{"formula": "(101)-oriented α-cristobalite SiO2 with a single-silanol surface concentration of 4.9 × 10¹⁴ cm⁻²", "case": "C atom (in C9H23HfN2O; bonded to 3 H and N; 3.0 Å above the adsorbate-free surface's top heavy atom) of the adsorbed product of the step O-Hf(NEtMe)3* + iPrOH → O-Hf(NEtMe)2(OiPr)* + HNEtMe (earlier: Hf(NEtMe)4 binds at O-H and loses NEtMe as HNEtMe), coverage 0.61 per nm²", "xc": "r2SCAN ΔSCF on r2SCAN+rVV10 geometries", "remark": "not checked against measurements; the product may have lower forms", "core-level C 1s binding-energy shift (relative to C bonded to 3 H and N in gaseous Hf(NEtMe)4, a mean over 4 such atoms) [eV]": 0.22, "initial-state part of the C 1s shift (relative to C bonded to 3 H and N in gaseous Hf(NEtMe)4, a mean over 4 such atoms) [eV]": 0.64, "final-state (screening) part of the C 1s shift (relative to C bonded to 3 H and N in gaseous Hf(NEtMe)4, a mean over 4 such atoms) [eV]": -0.42}